Calculated properties

When ZrTi2CuN (space group P4/mmm, No. 123) is calculated with mBEEF, the cell volume per atom is 14.5 Å^3/atom.
When ZrTaGa (space group P4/nmm, No. 129) is calculated with HSE06 hybrid DFT, the near-Fermi-level density of states (DOS, window half-width ≈ 0.2 eV) is 0.581 states/eV per atom.
We ran rSCAN on CdZn3S2Se2 (space group Pm) and found that its calculated minimum direct band gap is 1.819 eV.
We ran DFT (PBEsol) on YScGe2O7 (space group C2, No. 5) (-2.4% (001) biaxial strain) (remark: without LO-TO splitting) and found that its ω_max(Γ) is 906 cm⁻¹.